Task: estimate the r2SCAN+U result for FeInCr2O8 (C2/m).
Answer: B/G ratio 1.90, longitudinal wave velocity 5.86 km s⁻¹, sound velocity vT (shear mode) 3.26 km s⁻¹, average speed of sound 3.63 km s⁻¹, TD 463 K and κL,min 1.3 W m-1 K-1

Task: estimate the r²SCAN result for NaCuUSe4 (P2_1/m).
Answer: occupation n_3d per Cu atom 9.6, DOS-weighted average of E − EF over occupied Cu 3d states -2.44 eV, occupation n_6d per U atom 2.5, occupation n_5f per U atom 2.9, DOS-weighted average of E − EF over occupied U 5f states -0.88 eV and occupation n_4p per Se atom 4.5

Q: What does r²SCAN give for CaYGa4 (P6/mmm)?
A: The reflectivity at 450 nm is 40 %, the reflectivity at 550 nm is 47 %, the reflectivity at 633 nm is 47 % and the reflectivity at 650 nm is 47 %.

Task: estimate the r²SCAN result for CaAuZn2Ga (Imm2).
Answer: N(EF) 0.43 per eV per atom

Q: What does r2SCAN+U shifted to the HSE06 gap give for Bi2NiMnO6 (R3)?
A: The calculated blueshift of the absorption onset from the bandgap is 0.47 eV, the threshold energy for direct absorption of 10 per micrometer is 2.98 eV, the 589 nm absorption coefficient due to k-conserving transitions is 0.00 per μm and the maximum theoretical PV efficiency for a 0.5-micrometer-thick absorber (direct absorption only) is 9.2 %.

Task: estimate the r²SCAN result for La2Ag2In (P4/mbm).
Answer: reflectivity at 450 nm 48 %, reflectivity at 550 nm 52 %, reflectivity at 633 nm 54 % and reflectivity at 650 nm 54 %

Q: What does r2SCAN+rVV10 shifted to the HSE06 gap give for SrPbI4 (P2/m)?
A: The refractive index extrapolated to infinite wavelength is 2.16, the ε∞ is 4.67, the n(589 nm) is 2.28, the double refraction at long wavelengths is 0.048, the Δn at 589 nm is 0.062 and the Vd is 13.

Task: estimate the r²SCAN result for LaLuO2 (R-3m).
Answer: atomic volume 15.1 Å³/atom